First-principles data

At the r²SCAN+rVV10 level, P6_3mc GaN ((0001) film, εxx = εyy = +3%, lowest unconstrained switching pathway found, 48 f.u. switched) shows a volume per cation at the transition state of 23.93 Å³, a c/a ratio at the saddle point of 1.578 and a calculated bandgap energy (at the transition state) of 1.89 eV. According to r²SCAN+rVV10, Ba-substituted Pbca ZrO₂ (antipolar orthorhombic), Ba/(all cations) = 3.12%, compensating O vacancy site fraction = 1.56% (in-plane lattice fixed to the polar phase's (111) plane at +2% biaxial strain, most stable orientation of this phase, one Zr₃₁BaO₆₃ special quasirandom structure) has a volume per cation site of 34.98 Å³ and a half the trace of the in-plane stress tensor (tensile positive) of 7.2 GPa. At the r²SCAN+rVV10 level, polar orthorhombic (Pca21) ZrO2 with Sc on 12.5% of the cation sites and Nb on 12.5% of the cation sites (stress-free, one quasi-random Zr24Sc4Nb4O64 cell) shows a volume per cation site of 33.36 Å³ and an average polar anion displacement relative to the fluorite structure of 0.284 Å. According to r²SCAN+rVV10, Si:ZrO₂, tetragonal P42/nmc, 6.25% cation-site substitution with 1.56% O-site vacancies that are not charge-compensated (fully relaxed, single Zr₃₀Si₂O₆₃ SQS) has a volume per cation site of 33.21 Å³. According to r²SCAN+rVV10, wurtzite GaN with Y on 33.3% of the cation sites ((0001) film at +1% biaxial strain, one quasi-random Ga32Y16N48 cell, lowest unconstrained path found for polarization reversal in 48 formula units) has a volume per cation at the transition state of 26.92 Å³, a c/a ratio at the saddle point of 1.538 and a calculated bandgap energy (at the transition state) of 1.91 eV. At the r²SCAN+rVV10 level, w-ZnO:Be with Be at 8.33% of cation sites ((0001) film, biaxial strain ε = +2%, one quasi-random cation arrangement in a Zn₄₄Be₄O₄₈ cell) shows a volume per cation site of 22.83 Å³, a c/a axial ratio of 1.547, a u_avg (wurtzite internal parameter) of 0.3900 and a half the trace of the in-plane stress tensor (tensile positive) of 4.5 GPa. At the r²SCAN+rVV10 level, rock salt AlN with Be on 16.7% of the cation sites and Hf on 16.7% of the cation sites (stress-free, one quasi-random Al32Be8Hf8N48 cell) shows a volume per cation site of 17.83 Å³. According to r²SCAN+rVV10, Pca21-phase Hf₀.₅Zr₀.₅O₂ doped with 3.12% Y and 3.12% Sc (cation-site basis) and containing 1.56% compensating O vacancies (O-site basis) (stress-free, one Hf₁₅Zr₁₅YScO₆₃ SQS, most favourable unconstrained ferroelectric reversal path identified in a cell of 32 f.u.) has a volume per cation at the transition state of 33.63 Å³ and a calculated bandgap energy (at the transition state) of 4.20 eV. At the r²SCAN+rVV10 level, wurtzite AlN with Sc on 16.7% of the cation sites, with the dopants confined to every second basal plane (stress-free, Al40Sc8N48 cell, lowest unconstrained path found for polarization reversal in 48 formula units) shows a volume per cation at the transition state of 22.33 Å³, a c/a ratio at the saddle point of 1.595 and a calculated bandgap energy (at the transition state) of 3.66 eV. According to r²SCAN+rVV10, w-Al₀.₇₅Sc₀.₂₅N:La with La at 8.33% of cation sites ((0001) film, biaxial strain ε = +3%, one quasi-random cation arrangement in an Al₃₂Sc₁₂La₄N₄₈ cell) has a volume per cation site of 24.52 Å³, a c/a axial ratio of 1.453, a u_avg (wurtzite internal parameter) of 0.4088 and a half the trace of the in-plane stress tensor (tensile positive) of 7.6 GPa. At the r²SCAN+rVV10 level, ZrO₂ in the tetragonal P42/nmc phase with 3.12% cerium substitution on the cation sublattice (fully relaxed, single Zr₃₁CeO₆₄ SQS) shows a volume per cation site of 33.78 Å³. At the r²SCAN+rVV10 level, wurtzite AlN with La on 8.33% of the cation sites ((0001) film at 0% biaxial strain, one quasi-random Al44La4N48 cell, uniform polarization reversal through the layered hexagonal structure) shows a volume per cation at the transition state of 20.82 Å³, a c/a ratio at the saddle point of 1.496 and a calculated bandgap energy (at the transition state) of 3.00 eV. According to r²SCAN+rVV10, HfO₂ (polar orthorhombic Pca2₁) doped with Y on 12.5% of the cation sublattice and charge-balanced by vacancies on 3.12% of O sites (unstressed, one Hf₂₈Y₄O₆₂ SQS, uniform polarization inversion, polar → tetragonal → reversed polar) has a volume per cation at the transition state of 33.70 Å³ and a calculated bandgap energy (at the transition state) of 4.49 eV. According to r²SCAN+rVV10, yttrium-doped tetragonal Hf₀.₂₅Zr₀.₇₅O₂ (space group P42/nmc) with Y on 12.5% of its cation sites and compensating vacancies on 3.12% of its O sites (fully relaxed, single Zr₂₁Hf₇Y₄O₆₂ SQS) (remark: the tetragonal cell is distorted, and is tetragonal only on average) has a volume per cation site of 33.77 Å³. According to r²SCAN+rVV10, Al₀.₇₅Sc₀.₂₅N:Ga (16.7 cat%), layered hexagonal structure with the layers fixed flat (pinned to the wurtzite polymorph's (0001) surface mesh, biaxial in-plane strain of +3%, cation disorder from a single Al₂₈Sc₁₂Ga₈N₄₈ SQS) has a volume per cation site of 21.12 Å³, a c/a axial ratio of 1.327 and a half the trace of the in-plane stress tensor (tensile positive) of -9.8 GPa. According to r²SCAN+rVV10, polar orthorhombic (Pca21) Hf0.5Zr0.5O2 with La on 6.25% of the cation sites and compensating vacancies on 1.56% of the O sites ((001) film at +3% biaxial strain, one quasi-random Hf15Zr15La2O63 cell, uniform polarization reversal with oxygen crossing the cation planes, through Pbcm) has a volume per cation at the transition state of 34.48 Å³ and a calculated bandgap energy (at the transition state) of 3.54 eV. According to r²SCAN+rVV10, wurtzite AlN alloyed with Ca and Ge at 12.5% and 12.5% of the cation sites, respectively (fully relaxed, single Al₃₆Ca₆Ge₆N₄₈ SQS) has a volume per cation site of 22.42 Å³, a c/a axial ratio of 1.596 and a u_avg (wurtzite internal parameter) of 0.3826. At the r²SCAN+rVV10 level, wurtzite AlN with Mg on 25% of the cation sites and Ta on 12.5% of the cation sites ((0001) film at +3% biaxial strain, one quasi-random Al30Mg12Ta6N48 cell) shows a volume per cation site of 23.15 Å³, a c/a axial ratio of 1.469, a u_avg (wurtzite internal parameter) of 0.4025 and a half the trace of the in-plane stress tensor (tensile positive) of 8.1 GPa. According to r²SCAN+rVV10, w-GaN:Gd with Gd at 16.7% of cation sites ((0001) thin film, in-plane biaxial strain +1%, one Ga₄₀Gd₈N₄₈ quasirandom supercell, homogeneous ferroelectric switching along the path through the planar h-BN-like configuration) (remark: 4f levels left out) has a volume per cation at the transition state of 24.29 Å³, a c/a ratio at the saddle point of 1.529 and a calculated bandgap energy (at the transition state) of 1.88 eV. At the r²SCAN+rVV10 level, w-Al₀.₇₅Sc₀.₂₅N:B with B at 12.5% of cation sites (fully relaxed, single Al₃₀Sc₁₂B₆N₄₈ SQS) shows a volume per cation site of 21.51 Å³, a c/a axial ratio of 1.518 and a u_avg (wurtzite internal parameter) of 0.3897. At the r²SCAN+rVV10 level, w-GaN:Sc with Sc at 33.3% of cation sites ((0001) thin film, in-plane biaxial strain +3%, one Ga₃₂Sc₁₆N₄₈ quasirandom supercell, homogeneous ferroelectric switching along the path through the planar h-BN-like configuration) shows a volume per cation at the transition state of 23.14 Å³, a c/a ratio at the saddle point of 1.362 and a calculated bandgap energy (at the transition state) of 2.21 eV. According to r²SCAN+rVV10, HfO₂ (polar orthorhombic Pca2₁) doped with Ba on 3.12% of the cation sublattice and charge-balanced by vacancies on 1.56% of O sites ((111) film, equibiaxial strain 0%, one SQS realization (Hf₃₁BaO₆₃), lowest unconstrained path found for polarization switching in 32 f.u.) has a volume per cation at the transition state of 33.81 Å³ and a calculated bandgap energy (at the transition state) of 4.58 eV. According to r²SCAN+rVV10, Pca21-phase HfO₂ doped with 3.12% La and 3.12% Sc (cation-site basis) and containing 1.56% compensating O vacancies (O-site basis) (fully relaxed, one Hf₃₀LaScO₆₃ SQS, uniform shift-across (SA) switching path through Pbcm, O passing through the cation planes) has a volume per cation at the transition state of 32.66 Å³ and a calculated bandgap energy (at the transition state) of 3.91 eV. According to r²SCAN+rVV10, ZrO₂ (polar orthorhombic Pca2₁) doped with Y on 6.25% of the cation sublattice and charge-balanced by vacancies on 1.56% of O sites ((111) epitaxial film, biaxial strain of +2%, alloy modelled by one Zr₃₀Y₂O₆₃ SQS, spatially uniform switching via a tetragonal structure) (remark: the tetragonal structure is distorted) has a volume per cation at the transition state of 34.82 Å³ and a calculated bandgap energy (at the transition state) of 4.03 eV. At the r²SCAN+rVV10 level, polar orthorhombic (Pca21) HfO₂ with Lu on 6.25% of the cation sites and Nb on 6.25% of the cation sites (fully relaxed, single Hf₂₈Lu₂Nb₂O₆₄ SQS) shows a volume per cation site of 33.19 Å³ and an average polar anion displacement relative to the fluorite structure of 0.287 Å. At the r²SCAN+rVV10 level, w-ZnO:Ca with Ca at 4.17% of cation sites (stress-free, one Zn₄₆Ca₂O₄₈ SQS, most favourable unconstrained ferroelectric reversal path identified in a cell of 48 f.u.) shows a volume per cation at the transition state of 24.25 Å³, a c/a ratio at the saddle point of 1.597 and a calculated bandgap energy (at the transition state) of 1.34 eV. According to r²SCAN+rVV10, the P21/c monoclinic phase of Hf₀.₅Zr₀.₅O₂ with Al dopants on 6.25% of cation sites and Ta co-dopants on 6.25% (in-plane lattice fixed to the polar phase's (001) plane at -2% biaxial strain, most stable orientation of this phase, one Hf₁₄Zr₁₄Al₂Ta₂O₆₄ special quasirandom structure) has a volume per cation site of 33.26 Å³ and a half the trace of the in-plane stress tensor (tensile positive) of -7.6 GPa. At the r²SCAN+rVV10 level, Al₀.₆₇Sc₀.₃₃N:Y (8.33 cat%), layered hexagonal structure with the layers fixed flat (pinned to the wurtzite polymorph's (0001) surface mesh, biaxial in-plane strain of -1%, cation disorder from a single Al₂₈Sc₁₆Y₄N₄₈ SQS) shows a volume per cation site of 21.70 Å³, a c/a axial ratio of 1.403 and a half the trace of the in-plane stress tensor (tensile positive) of -28.4 GPa. According to r²SCAN+rVV10, w-AlN:Sc with Sc at 27.1% of cation sites ((0001) thin film, in-plane biaxial strain -1%, one Al₃₅Sc₁₃N₄₈ quasirandom supercell, homogeneous ferroelectric switching along the path through the planar h-BN-like configuration) has a volume per cation at the transition state of 19.99 Å³, a c/a ratio at the saddle point of 1.414 and a calculated bandgap energy (at the transition state) of 2.00 eV. At the r²SCAN+rVV10 level, polar orthorhombic Hf₀.₅Zr₀.₅O₂ (space group 29) with a cation-site Ce fraction of 12.5% (stress-free, one Hf₁₄Zr₁₄Ce₄O₆₄ SQS, most favourable unconstrained ferroelectric reversal path identified in a cell of 32 f.u.) (remark: the saddle is unconfirmed) shows a volume per cation at the transition state of 34.42 Å³ and a calculated bandgap energy (at the transition state) of 2.48 eV. At the r²SCAN+rVV10 level, HfO₂ (polar orthorhombic Pca2₁) doped with Ca on 6.25% of the cation sublattice and charge-balanced by vacancies on 3.12% of O sites (fully relaxed, single Hf₃₀Ca₂O₆₂ SQS) shows a volume per cation site of 33.46 Å³ and an average polar anion displacement relative to the fluorite structure of 0.267 Å. At the r²SCAN+rVV10 level, ytterbium-doped tetragonal ZrO₂ (space group P42/nmc) with Yb on 18.8% of its cation sites and compensating vacancies on 4.69% of its O sites (fully relaxed, single Zr₂₆Yb₆O₆₁ SQS) (remark: nearer to cubic than to tetragonal) shows a volume per cation site of 33.74 Å³.